First-principles data

With hybrid DFT (HSE06), we obtain for ordered Mg0.5Cd0.5GeO2 (P4mm) a computed min. direct gap of 1.899 eV.
Calculations on TiHf2SiO8 (Cmm2) with hybrid DFT (HSE06) yield a computed min. direct gap of 3.666 eV.